Simulation summary

At the optB86b-vdW level, LiOH·H₂O [#36] shows a ΔH_f of -1.3 eV atom⁻¹. Experiment gives LiOH(H2O) (C2/m) a formation enthalpy of -188.77 kcal/mol (single crystal, 298 K). According to r2SCAN, Hg₉Te₅ [#156] has a ΔH_f of -0.1 eV atom⁻¹. At the r2SCAN+rVV10 level, ZrCuCsTe₃ [#63] shows a ΔH_f of -1.0 eV atom⁻¹. At the r2SCAN level, LuNa₃F₆ [#163] shows a ΔH_f of -3.5 eV atom⁻¹. According to r2SCAN+rVV10, AgAuS [Fddd] has a ΔH_f of -0.1 eV atom⁻¹. According to r2SCAN, Mn₄CuS₈ [#148] has a ΔH_f of -0.6 eV atom⁻¹. According to PBE, ScAlN2 [R-3m] has a ΔH_f of -1.5 eV atom⁻¹. At the r2SCAN level, ZrCa₂F₈ [#121] shows a ΔH_f of -4.1 eV atom⁻¹. According to r2SCAN, BaSrSbCl [Pnma] has a ΔH_f of -1.9 eV atom⁻¹. According to r2SCAN+D4, SbSeOF₇ [#1] has a ΔH_f of -2.1 eV atom⁻¹. At the r2SCAN+rVV10 level, Ag2AuAsS4 [Pmn21] shows a ΔH_f of -0.1 eV atom⁻¹. At the r2SCAN+U level, MoFe₄MgO₈ [#2] shows a ΔH_f of -1.9 eV atom⁻¹. According to r2SCAN+D4, C₅H₄O₂S₂ [#2] has a ΔH_f of -0.3 eV atom⁻¹. At the r2SCAN level, Pt₂Sb [#139] shows a ΔH_f of -0.3 eV atom⁻¹. At the HSE06+D3 level, Na4NbS2F3 [P3m1] shows a ΔH_f of -2.3 eV atom⁻¹. At the r2SCAN+D4 level, C3O3N3Cl3 [P-62m] shows a ΔH_f of -0.3 eV atom⁻¹. According to r2SCAN, CmVO4 [I41/amd] has a ΔH_f of -3.2 eV atom⁻¹. At the r2SCAN level, MnThC₂ [#38] shows a ΔH_f of -0.3 eV atom⁻¹. According to r2SCAN, ScPt2Ga [P63/mmc] has a ΔH_f of -1.1 eV atom⁻¹. At the HSE06 level, MgH₂ [#141] shows a ΔH_f of -0.2 eV atom⁻¹. Measurements on MgH2 (rutile, P42/mnm) find a formation enthalpy of -75 kJ/mol. According to r2SCAN+D4, SbSF [#9] has a ΔH_f of -1.2 eV atom⁻¹. At the r2SCAN level, AuFeNa₂As₂ [#115] shows a ΔH_f of -0.4 eV atom⁻¹. According to HSE06, Lu₂S₃ [#62] has a ΔH_f of -2.2 eV atom⁻¹. At the r2SCAN+rVV10 level, InRb₃S₃ [#12] shows a ΔH_f of -1.3 eV atom⁻¹.